First-principles data

- C6H6LiNO4 in P21/c: r2SCAN+rVV10 electron mass (at 5° from a) 2.1 m_e, electron mass (along b) 4.7 m_e, electron mass (at 5° from the normal to the ab plane) 9.8 m_e
- Sr<sub>2</sub>Ga<sub>3</sub> in Cmcm: DFT (r2SCAN) calculated band gap 0.00 eV
- C<sub>24</sub>H<sub>16</sub>CuF<sub>6</sub>O<sub>4</sub> in P-1: hybrid DFT (HSE06) sizes of the largest moments within atomic spheres (Cu) 0.74 μB
- Y<sub>2</sub>PtAl<sub>3</sub> in P6<sub>3</sub>/mmc: DFT (r2SCAN) permittivity at 633 nm (ε1) 7.7, permittivity at 633 nm (ε2) 20
- BaIr<sub>2</sub>Sn<sub>2</sub> in I4/mmm: DFT (r2SCAN) plasma frequency 4.47 eV, rms Fermi velocity 4.50 ×10⁵ m/s, resistivity times mean free path 12.1 ×10⁻¹⁶ Ω m², lowest plasma frequency 4.39 eV, highest plasma frequency 4.61 eV, resistivity times mean free path along best axis 11.7 ×10⁻¹⁶ Ω m²
- α-PbO2-type magnesium difluoride: DFT (r2SCAN) elastic constant (C11) 137 GPa, elastic constant (C12) 82.5 GPa, elastic constant (C13) 74.7 GPa, elastic constant (C22) 166 GPa, elastic constant (C23) 59.3 GPa, elastic constant (C33) 180 GPa
- ZrTa<sub>3</sub>V<sub>8</sub> in P3m1: DFT (r2SCAN) energy of formation -0.07 eV/atom
- C<sub>9</sub>H<sub>10</sub>NO<sub>12</sub>Tb in P-1: r2SCAN+rVV10 mean electron mass 8.10 m_e
- Ca2MnVO6 in P21/m: r2SCAN+U elastic constant (C46) 7.1 GPa
- Y<sub>4</sub>PdPt<sub>5</sub> in C2/m: DFT (r2SCAN) unscreened plasma energy of free electrons 3.47 eV, least unscreened plasma energy over polarisations 3.09 eV, lowest plasmon 10.86 eV, sunlight absorbed by an opaque piece 44 %, daylight through a 10 nm film 26 %, width of hyperbolic range 0.00 eV
- K<sub>3</sub>NaTc<sub>2</sub>O<sub>8</sub> in C2/m: hybrid DFT (HSE06) calculated least direct gap 1.57 eV
- MnCaP4O12 in C2/c: hybrid DFT (HSE06) calculated least direct gap 6.02 eV